Calculated properties

Task: estimate the PBEsol result for polar orthorhombic (Pca21) ZrO2 with La on 6.25% of the cation sites and compensating vacancies on 1.56% of the O sites (clamped to the polar phase's (001) plane at +3% biaxial strain, in its own lowest orientation, one quasi-random Zr30La2O63 cell) (remark: not checked against measurements).
Answer: shortest cell edge in the pseudocubic setting 4.988 Å, pseudocubic lattice parameter bpc, with apc ≤ bpc ≤ cpc 5.228 Å and long-axis lattice parameter of the pseudocubic cell 5.443 Å

Q: What does PBEsol give for antipolar Hf0.5Zr0.5O2, orthorhombic, SG 61 (Pbca) (on a (011) polar-phase template at +1% epitaxial strain, in its own energetically favored orientation, one Hf16Zr16O64 quasirandom configuration) (remark: not checked against measurements)?
A: The shortest cell edge in the pseudocubic setting is 5.008 Å, the pseudocubic lattice parameter bpc, with apc ≤ bpc ≤ cpc is 5.068 Å and the long-axis lattice parameter of the pseudocubic cell is 5.295 Å.